First-principles data

At the HSE06+SOC level, conduction-band electrons in CdGaSbSe [R3m] shows a Seebeck coefficient at 300 K and a carrier concentration of 1e+18 cm⁻³ of -173 μV K⁻¹ and a Seebeck coefficient at 300 K and a carrier concentration of 1e+19 cm⁻³ of -56 μV K⁻¹.